fluorinated ZnO(10-10) surface of wurtzite, 11.9 F per nm², surface Zn atom (bonded to 2 F and O, and to Cl of the adsorbate; 1.2 Å below the adsorbate-free surface's top heavy atom) beside reacted TaCl5 (split into Cl4Ta (on F, O and Zn) and Cl (on Zn)), θ = 0.75 nm⁻²; r2SCAN+rVV10 (remark: the surface is metastable, as it has a lower form; other products may be lower); Zn-F bond length (min) 1.90 angstrom; maximum Zn–F bond length 1.94 angstrom; Zn–O bond length 1.93 angstrom; r(Zn_surf–Cl_ads) 2.35 angstrom